crystal	symmetry	functional	result
Cs₂WOF₅	I4mm, #107	r2SCAN+U	electron DOS mass mde 6.5 m_0; effective conduction band density of states (300 K) 4.1e+20 cm⁻³; CB1–CB2 separation within the CBM spin channel 0.00 eV; ΔE from CBM to opposite-spin CBM 0.52 eV; hole mass 38 m_0; valence-band density-of-states effective mass 16 m_0
Sr3Zn	Cmcm	r²SCAN	density ρ 3.12 g/cm^3
Bi(HSeO3)(SeO3)	Cmc21	r2SCAN+rVV10	6s-projected electron count per Bi site in the occupied bands 1.8; DOS-weighted average of E − E_VBM over occupied Bi 6s states -7.89 eV; 6p-projected electron count per Bi site in the occupied bands 1.3; DOS-weighted average of E − E_VBM over occupied Bi 6p states -3.69 eV; 1s-projected electron count per H site in the occupied bands 0.3; DOS-weighted average of E − E_VBM over occupied H 1s states -6.63 eV
KNiBr₄	P1̄, #2	r2SCAN+U+rVV10	closest Ni–Br contact distance 2.44 Å; closest K–Br contact distance 3.24 Å